Formula & Space group & System & Theory & Substitution energy [eV] \\
\hline
Co3Si & P63/mmc & Ir substituting for Si, 1 in 6 & DFT-HSE06 & 2.89 \\
MgS$_{4}$ScTi & Imma, orthorhombic & Sn$_\text{Ti}$ defect, 1 in 4 & DFT-r2SCAN & 2.88 \\